| crystal | space group | case | method | remark | result |
|---|---|---|---|---|---|
| In₂Al₅As₇ (indium aluminum arsenide) | Cm | neutral In-on-As antisite (site 7 of 7), 42-atom cell | hybrid DFT (HSE06) | doubtful: the moment doesn't fit the electron count, so bands are partly filled on this k-mesh | theoretical largest gap near EF 0.767 eV; theoretical occupied-unoccupied gap 0.000 eV; total magnetic moment per cell 1 μB; largest on-site spin moment 0.173 μB |
| Mg2CdZnO4 | Cm | (010) surface, 6.7 Å film | DFT (r2SCAN) | - | conduction band minimum below the vacuum level 3.64 eV |
| Zr-Pt-Pd-Ga compound Zr₂PtPdGa₂ | P6̄m2 | (112̄0) slab, 4.5 Å film | DFT-PBEsol | - | E_surf 1.84 J/m² |
| Sc-Cu-Al-Ga compound Sc₂Cu₄Al₅Ga | Cmmm | - | DFT-PBEsol | - | longitudinal sound speed in the polycrystalline material 6.520 km/s; vt (polycrystal) 3.902 km/s; Debye temperature ΘD from the average sound velocity 517.2 K |
| YAgSe2 | P-3m1 | (11-20) surface, 12.1 Å film | optB88-vdW | doubtful: it includes the strain energy of another functional's geometry | E_surf 0.80 J/m² |
| Ba-Rh-In compound BaRh₂In₉ | P6/mmm | Hg atom occupying an In lattice site (10-fold site), 1 in 18 | r²SCAN+SOC | doubtful: it includes the strain energy of another functional's geometry | substitution energy E_sub 0.04 eV |
| GaAlAsSb | R3m | neutral As-on-Sb antisite (next to 1 Al and 3 Ga), 32-atom cell | DFT-PBEsol | - | theoretical occupied-unoccupied gap 0.000 eV |
| Ir-Co compound Ir₈Co | I4/mmm | (100) slab, 4.0 Å film | DFT (r2SCAN) | - | electronic DOS in a window of about ±0.2 eV centered on the Fermi energy 0.871 states/eV per atom; spin polarisation near the Fermi level 0.61 %; largest on-site spin moment 2.098 μB |
| Co-Pd-Ni compound CoPd₂Ni | R3m | - | EAM (force field) | without LO-TO splitting | top zone-centre optical mode 271 cm⁻¹ |
| KInO₂ (potassium indium oxide) | R3̄m | neutral K monovacancy, 28-atom cell, from the pure elements | DFT-PBEsol | - | E_f 3.41 eV |
| Pt-Cu compound Pt₇Cu₅ | Pmm2 | neutral Pt monovacancy (site 5 of 5), 36-atom cell, Cu-rich | hybrid DFT (HSE06) | doubtful: it includes the strain energy of another functional's geometry | E_f 1.19 eV |
| Sn₆AsTe₃S₂ (010) surface | C2/m | 19.1 Å film | DFT-PBEsol | - | work function Φ 4.53 eV |